Computed values

When KNaTeBr4Cl2 (space group C2, #5) is calculated with HSE06, the lattice constant a is 7.227 Å, the lattice constant b is 12.67 Å, the lattice constant c is 7.072 Å, the density is 2.977 g/cm³, the mean distance to the nearest neighbour is 2.723 Å and the β of the conventional cell is 91.50 °.